Computed values

Calculations on an O atom (in C3H9OSi; bonded to Si, and to Hf of the surface) of reacted SiMe3(OH) (split into C3H9OSi (on Hf) and H (on O)) on bare (-111) surface of monoclinic HfO2 (surface concentration Γ = 0.76 nm⁻²) with r²SCAN+rVV10 (remark: other products may be lower) yield a bond length O-Si of 1.63 Å, a bond length O-Hf (to the surface) of 1.99 Å and a height above the adsorbate-free surface's top heavy atom of 0.6 Å.

With r²SCAN+rVV10, we obtain for a surface O atom (bonded to Si, and to Si of the adsorbate; 0.4 Å below the adsorbate-free surface's top heavy atom) beside the adsorbed product of the step O-SiH2(NEt2)* → O-SiH2(NHEt)* + CH2=CH2 (earlier: SiH2(NEt2)2 binds at O-H and loses NEt2 as HNEt2) on amorphous SiO2 with a surface OH density of 4.1 nm⁻² (surface concentration Γ = 0.69 nm⁻²) (remark: one small patch, and a learned potential made the glass; the surface is metastable, as it has a lower form; the product may have lower forms) a bond length O-Si of 1.61 Å and a bond length O-Si (to the adsorbate) of 1.63 Å.